DFT results

| Compound | Space group | Functional | Calculated band gap [eV] |
|---|---|---|---|
| Zn₄PSe₂I | I4̄2m, no. 121 | HSE06 | 2.30 |
| Nb₄AlLaSr₃SiO₁₄ | P2₁, no. 4 | HSE06 | 2.35 |
| anti-CdI2-type dititanium oxide | - | r²SCAN | 0.00 |
| Sr₅CsN₁₀ | P4/mmm, no. 123 | HSE06 | 0.00 |
| TcMo₇Zn₂₃CuN₃₂ | P1, no. 1 | r²SCANh | 1.69 |
| CrNa₂O₃ | Cc, no. 9 | r²SCAN | 1.38 |
| ReCl₃ (rhenium trichloride) | P2₁/m, no. 11 | HSE06 | 1.61 |
| Ca₈Ge₁₁OsO₃₂ | C2/m, no. 12 | r²SCAN | 0.75 |